Simulation summary

monoclinic Li₁₀Hf₂MoN₈ [P2₁/m] / DFT (r2SCAN) / E_compound − E_competing phases 40 meV atom⁻¹